Calculations on the barium aluminum silicide Ba$_{4}$AlSi$_{3}$ [#12] with r²SCAN yield a net magnetization of 0.00 μ_B/atom.
With r²SCAN, we obtain for YbRu2As2 [I4/mmm] a net magnetization of 0.00 μ_B/atom.